Calculated properties

Q: What does ωB97X-D3(BJ) give for the gas-phase oxidative addition PtCl2(CO)2 + SiH2Cl2 → Pt(SiH2Cl)Cl3(CO)2?
A: The ΔS‡(298 K, 1 bar) relative to separated reactants on the singlet surface is -172.6 J/(mol K) and the ΔE_ZPE (singlet TS minus separated reactants) is 1.1 kJ mol⁻¹.

Q: What does transition-state theory on r²SCAN+rVV10 give for the reaction [C2H3O2]* + Mo(CO)6 → [C2H3O2]Mo(CO)5* + CO at a full inhibitor layer of acetic acid (bound by AcOH → C2H3O2* + ½ H2; 7.4 per nm²) on clean tungsten (110) surface (1.48 nm² cell, gas at 10 Pa) (remark: not checked against measurements; with estimated vibrations)?
A: The lg(r_net / s⁻¹) per site, competing pathways excluded, T = 150 °C is -13.9, the lg(r_net / s⁻¹) per site, competing pathways excluded, T = 250 °C is -11.7 and the lg(r_net / s⁻¹) per site, competing pathways excluded, T = 350 °C is -10.2.